PBE gives InAlPSb (space group R3m) a theoretical ε(lowest unoccupied) − ε(highest occupied) of 0.075 eV.
LDA gives a $\mathrm{V_{W}}$[0] center in WMoS$_{3}$Te (space group No. 156) (cell size N$_{atoms}$ = 24) a theoretical ε(lowest unoccupied) − ε(highest occupied) of 0.000 eV.
HSE06 predicts that a $\mathrm{P_{O}}$ center (site 3 of 8) in CdZn$_{3}$O$_{4}$ (space group No. 156) (1/24 substitution) (remark: doubtful: the step to a band edge, which was taken from another method's bands, may not hold here) has a theoretical ε(lowest unoccupied) − ε(highest occupied) of 0.000 eV.
HSE06 gives a $\mathrm{Cu_{i}}$[0] center in β-cristobalite SiO$_{2}$ (space group No. 122) (24-atom supercell at +1% (001) epitaxial strain) a theoretical ε(lowest unoccupied) − ε(highest occupied) of 0.791 eV, a total magnetization of the cell of 0.981 μB and a maximum local spin moment of 0.316 μB.